formula, space group, method, calculated band gap Eg [eV]
Rb3Ag3Sb2, R-3m, r2SCAN+SOC, 1.5